DFT-PBE predicts that ordered Sn0.5Si0.5O2 (I41/amd, No. 141) has a length of lattice vector a of 6.566 angstrom, a c of 6.120 angstrom, a crystallographic density D_x of 5.306 g cm⁻³, an average nearest-neighbor distance ⟨d_NN⟩ of 1.723 angstrom and a shortest interatomic distance of 1.646 angstrom.
PET-MAD-S 1.6 (machine-learned potential) gives C5HfTa4 (C2/m, No. 12) a bulk modulus of 249 GPa.
DFT (r2SCAN) gives the (010) face of Cu2GeSe3 (Cc, No. 9) (17.9 Å thin film) an average nearest-neighbor distance ⟨d_NN⟩ of 2.375 angstrom, a separation of the film's two opposite outermost atomic planes of 16.26 angstrom and a shortest interatomic distance of 2.328 angstrom.
DFT-PBEsol predicts that ordered HfMo0.5W0.5O5 (Cm, No. 8) has a volume of 13.5 Å^3/atom.
DFT-PBEsol predicts that a neutral missing B atom in BC7Cs (Amm2, No. 38) (36-site supercell) has an average outward displacement of the defect's nearest neighbors of -0.036 angstrom and a maximum atomic displacement in the host lattice of 0.165 angstrom.
PET-OMat-S (machine-learned potential) predicts that ordered In0.125Ga0.5Al0.375Sb (Pm, No. 6) has a volume of 30.9 Å^3/atom.
PBE+D3(BJ) predicts that CGe2Si5 (Pmm2, No. 25) has an average DOS within approximately ±0.4 eV of the Fermi level of 0.053 states/eV per atom.
DFT (LDA) predicts that the (100) face of Al2Mg (Cmcm, No. 63) (4.2 Å thin film) (remark: doubtful) has an average DOS within approximately ±0.2 eV of the Fermi level of 0.401 states/eV per atom.
DFT-PBE predicts that the (110) surface of antifluorite Li2Se (Fm-3m) (12.8 Å film) has an electron affinity χ of 2.10 eV.
revPBE predicts that GeSi3Sn2 (P3m1, No. 156) (remark: doubtful) has an average DOS within approximately ±0.2 eV of the Fermi level of 0.060 states/eV per atom.
PET-OMat-S+D3(BJ) (machine-learned potential) gives Cr on the W site in ordered W0.5Mo0.5S2 (P-6m2, No. 187) (on 1 of 4 sublattice sites) an energy of substitution of 0.54 eV.
DFT-PBEsol gives Se on the S site (next to 1 Ta and 2 W) in a sheet of MoS6TaW (on 1 of 30 sublattice sites) an average DOS within approximately ±0.4 eV of the Fermi level of 0.311 states/eV per atom.
DFT (r2SCAN) gives RuCoNi2Si8 (P4/mmm) an average DOS within approximately ±0.4 eV of the Fermi level of 0.279 states/eV per atom.
SevenNet-0 (machine-learned potential) predicts that As on the Si site (site 1 of 2) in ordered Ba0.5Sr0.5Si2 (P2/m, No. 10) (on 1 of 16 sublattice sites) has an energy of substitution of -0.59 eV.
DFT-PBEsol gives a neutral Ga vacancy in Na2GaAlO4 (Pc) (32-atom cell, from the pure elements) an E_form of 10.17 eV.
DFT-PBEsol gives a (11-20) film of AlB2 (about 8 Å thick, with Mg for the outermost Al) a work function of 4.30 eV.